Computed values

IrCo (R$\bar{3}$m, no. 166), (10$\bar{1}$1) surface, 4.5 Å film by DFT-HSE06 (remark: doubtful: it includes the strain energy of another functional's geometry) => specific surface energy 2.4 J/m2